ordered PbS0.2Se0.4Te0.4 in No. 12 was studied in DFT (PBEsol) (remark: doubtful: it relaxed to a cell whose proportions differ from the given one's by over 8%), where its me* equals 0.12 m_e.